The V_O defect in baddeleyite-type hafnium dioxide (charge 0, on the O site with 4 Hf at 2.14 to 2.25 Å, atom: O with 4 Hf at 2.11 to 2.29 Å, 2.5 Å from the defect) was studied in DFT (r2SCAN) (remark: the vacancy's electrons may be shared out unevenly), where its ground-state partial charge on oxygen from Bader analysis equals -1.37 e and its defect-induced change in the Bader charge on oxygen equals -0.02 e.